{"formula": "orthorhombic PtCo3Si4", "sg": "Amm2", "case": "sheared by +3.38% between the [100] and [001] axes", "xc": "MACE-MPA-0 (machine-learned potential)", "strain energy E_s [meV/atom]": 3.691, "stress in shear [GPa]": 2.914}
{"formula": "hexagonal CoCu", "sg": "P63/mmc", "xc": "EAM (force field)", "remark": "without LO-TO splitting", "highest optical phonon frequency at Γ [1/cm]": 288}
{"formula": "monoclinic As2Se3", "sg": "C2/m", "case": "+4.5% biaxial strain parallel to (100)", "xc": "DFT (LDA)", "strain energy E_s [meV/atom]": 27.80, "mean in-plane normal stress in the tension-positive convention [GPa]": 4.068}
{"formula": "monoclinic Y6ScAlN8", "sg": "C2/m", "case": "-1% [001] uniaxial strain", "xc": "DFT (PBEsol)", "volume [Å3/atom]": 13.1}
{"formula": "Mg3Zn4O7", "sg": "Cm", "case": "Cm order with 43% unlike pairs", "xc": "MACE-MPA-0 (machine-learned potential)", "volume [Å3/atom]": 12.3}
{"formula": "rhombohedral Al2O3", "sg": "R-3", "xc": "HSE06@PBE", "calculated min. direct gap [eV]": 7.728, "expt.": "Al2O3 (sapphire, R-3c): band gap = 8.86 eV (perpendicular orientation)"}
{"formula": "monoclinic Y4Sc3AlN8", "sg": "P2/m", "xc": "DFT (PBEsol)", "mean distance d_avg of the 6 nearest atoms from the Al site [Å]": 2.220}
{"formula": "Ni6AlSn2", "sg": "P-62m", "xc": "MACE-MPA-0 (machine-learned potential)", "bulk modulus K [GPa]": 148}
{"formula": "trigonal NbVN2", "sg": "P3m1", "xc": "PET-OMat-S (machine-learned potential)", "wavenumber of the lowest-lying optical phonon at the Brillouin zone centre (negative if imaginary) [1/cm]": 124.8}
{"formula": "HfTi2VO8", "sg": "P-4m2", "case": "+3.6% biaxial strain in the (001) plane", "xc": "PET-OMat-S (machine-learned potential)", "strain energy E_s [meV/atom]": 21.65, "mean in-plane normal stress in the tension-positive convention [GPa]": 7.110}
{"formula": "trigonal ordered Cd0.5Hg0.5S", "sg": "P3m1", "xc": "PET-OMAD-S (machine-learned potential)", "wavenumber of the lowest-lying optical phonon at the Brillouin zone centre (negative if imaginary) [1/cm]": 28.89}
{"formula": "monoclinic ordered Hf0.5Ti0.5Si", "sg": "P21/m", "case": "+2% [010] uniaxial strain", "xc": "PET-OMat-S (machine-learned potential)", "strain energy E_s [meV/atom]": 3.517, "uniaxial stress (tension positive) [GPa]": 3.348}